First-principles data

Task: estimate the DFT (r2SCAN) result for Ni3PdPt3 [R-3].
Answer: Ni–Pt nearest-neighbor distance 2.56 Å and Ni–Pd nearest-neighbor distance 2.60 Å

Task: estimate the DFT (r2SCAN) result for rhombohedral Sc4CoNi2 [R-3m, no. 166].
Answer: shear modulus of elasticity 43.1 GPa, elastic modulus (E) 111 GPa, Poisson coefficient 0.29, density 4.86 g/cc, hydrostatic bulk modulus 88.4 GPa and universal anisotropy 1.1

Q: What does DFT (r2SCAN) give for tetragonal Nb3Au [P4/mmm, no. 123]?
A: The unscreened plasma frequency is 5.12 eV, the RMS Fermi velocity is 4.67 ×10⁵ m/s, the interconnect figure of merit ρλ is 9.24 ×10⁻¹⁶ Ω m², the lowest Drude plasma frequency is 4.93 eV, the ω_p,max is 5.48 eV and the resistivity–mean free path product along the best axis is 8.29 ×10⁻¹⁶ Ω m².

Task: estimate the DFT (r2SCAN) result for monoclinic Sr2Zn2Ge [C2/m, no. 12].
Answer: average partial charge on strontium by Bader partitioning 1.33 e, average partial charge on zinc by Bader partitioning -0.65 e and average partial charge on germanium by Bader partitioning -1.37 e